1. GeSi₂O₆ (C222), -0.5% biaxial strain in the (001) plane: DFT-PBE longest O–X distance (X = first-shell neighbor) 1.743 Å, (001) out-of-plane strain 0.616 %
2. MgSn₂O₅ (Cmcm): DFT-PBEsol longest O–X distance (X = first-shell neighbor) 2.243 Å
3. Sc₄O₃S₃ (P2/m), at 8 GPa: DFT-r2SCAN longest O–X distance (X = first-shell neighbor) 2.273 Å, volumetric change -6.915 %
4. MgZnO2 (Pmma), -2% biaxial strain in the (100) plane: PBE+D3(BJ) longest O–X distance (X = first-shell neighbor) 2.200 Å, (100) out-of-plane strain 1.915 %
5. ScGa₃O₆ (Cm), +2% biaxial strain in the (001) plane: DFT-r2SCAN longest O–X distance (X = first-shell neighbor) 2.061 Å, (001) out-of-plane strain -1.398 %
6. HfTiZr₂O₈ (P1̄), -1.5% biaxial strain in the (001) plane: DFT-r2SCAN longest O–X distance (X = first-shell neighbor) 2.126 Å, (001) out-of-plane strain 1.213 %
7. TiO2-II (Pbcn), +1% uniaxial strain along [001]: DFT (LDA) longest O–X distance (X = first-shell neighbor) 2.050 Å, mean transverse normal strain -0.320 %
8. AgFeO2 (Cmcm), +1% uniaxial strain along [100]: DFT-PBE longest O–X distance (X = first-shell neighbor) 2.101 Å, mean transverse normal strain -0.236 %
9. BaSiO3 (Amm2): DFT-PBEsol longest O–X distance (X = first-shell neighbor) 1.761 Å
10. H₂MnFeO₄ (Pmc2₁): DFT-r2SCAN longest O–X distance (X = first-shell neighbor) 1.994 Å
11. ZnSiO₃ (Imm2), -2.4% biaxial strain in the (100) plane: DFT-PBEsol longest O–X distance (X = first-shell neighbor) 2.011 Å, (100) out-of-plane strain 1.355 %
12. GeHf2O6 (C222), at 2 GPa: DFT-PBEsol longest O–X distance (X = first-shell neighbor) 1.922 Å, volumetric change -2.431 %
13. diopside (CaMgSi₂O₆) (C2/c), +1% biaxial strain in the (001) plane: DFT-r2SCAN longest O–X distance (X = first-shell neighbor) 1.687 Å, (001) out-of-plane strain -0.397 %
14. Ge₂N₂O (Cmc2₁), -0.5% biaxial strain in the (001) plane: DFT-PBEsol longest O–X distance (X = first-shell neighbor) 1.766 Å, (001) out-of-plane strain 0.082 %
15. mullite-type Bi₂Al₄O₉: DFT-PBEsol longest O–X distance (X = first-shell neighbor) 2.165 Å
16. WMoO₆ (Cmmm): DFT-r2SCAN longest O–X distance (X = first-shell neighbor) 1.907 Å